First-principles data

At the r²SCAN ΔSCF level, an O atom (neighbours Ga at 1.82 Å (which has 3 O), Ga at 1.95 Å (5 O), In at 2.12 Å (5 O); 2.63 Å from the defect) at an O vacancy holding two H (charge 0; as two H on metals; the missing O was bonded to 2 Ga and 1 Zn; nearest metals Zn at 1.8 Å, Ga at 2.0 Å, Ga at 2.2 Å, In at 3.6 Å and Zn at 3.7 Å) in amorphous InGaZnO4 generated with a cooling rate of 270 K/ps (remark: not checked against measurements; a learned potential made the glass; includes a lasting rearrangement of the glass) shows an O 1s core-level binding energy shift relative to the O average in the defect-free film of 0.06 eV.